RuZn15 (P-6m2) / r2SCAN / real part ε1 of the complex permittivity for 633 nm light 3.0 / imaginary part of the dielectric function at 633 nm 27